First-principles data

* orthorhombic Ge₂PdPt₃ (Pmc2₁, orthorhombic): DFT (PBEsol) (remark: without LO-TO splitting) ω_max(Γ) 283 cm^-1
* rhombohedral AlCa₄Ga₂ (R3̄m, rhombohedral): MACE-MPA-0 (machine-learned potential) (remark: without LO-TO splitting) ω_max(Γ) 201 cm^-1
* orthorhombic Ru₆SbTi₅ (Immm, orthorhombic): SevenNet-l3i5 (machine-learned potential) (remark: without LO-TO splitting) ω_max(Γ) 257 cm^-1
* monoclinic Se₄Ta₂Ti (C2/m, monoclinic): DFT (PBEsol) (remark: without LO-TO splitting) ω_max(Γ) 275 cm^-1
* tetragonal CuMg₄Pt₅ (P4/mmm, tetragonal): MACE-MPA-0 (machine-learned potential) (remark: without LO-TO splitting) ω_max(Γ) 290 cm^-1
* tetragonal SnVW (I4/mmm, tetragonal): DFT (PBEsol) (remark: without LO-TO splitting) ω_max(Γ) 297 cm^-1
* tetragonal GeO₆Ti₂ (P4₂/mnm, tetragonal): SevenNet-0+D3(BJ) (machine-learned potential) (remark: without LO-TO splitting) ω_max(Γ) 769 cm^-1
* tetragonal Rh₈Sn (I4/mmm, tetragonal): DFT (PBEsol) (remark: without LO-TO splitting) ω_max(Γ) 221 cm^-1
* Fe5Pt2Pd2Ni (P4mm): SevenNet-0 (machine-learned potential) (remark: without LO-TO splitting) ω_max(Γ) 276 cm^-1
* trigonal LaP₂Pt₂Sr (P3̄m1, trigonal): MACE-MPA-0 (machine-learned potential) (remark: without LO-TO splitting) ω_max(Γ) 248 cm^-1
* rhombohedral CoIrNi₂Sc₄ (R3̄m, rhombohedral): DFT (PBEsol) (remark: without LO-TO splitting) ω_max(Γ) 279 cm^-1
* Pt5NiGeSi2 (Amm2): DFT (PBEsol) (remark: without LO-TO splitting) ω_max(Γ) 423 cm^-1
* tetragonal Pt₂RuSc₃ (P4/mmm, tetragonal): PET-OMAD-S (machine-learned potential) (remark: without LO-TO splitting) ω_max(Γ) 317 cm^-1
* monoclinic C₃Sc₂W₂ (C2/m, monoclinic): PET-OMAD-S (machine-learned potential) (remark: without LO-TO splitting) ω_max(Γ) 728 cm^-1
* orthorhombic Ni₅Si (Cmmm, orthorhombic): DFT (PBEsol) (remark: without LO-TO splitting) ω_max(Γ) 328 cm^-1
* trigonal AuCuNi₂Sn₄ (P3̄m1, trigonal): DFT (PBEsol) (remark: without LO-TO splitting) ω_max(Γ) 241 cm^-1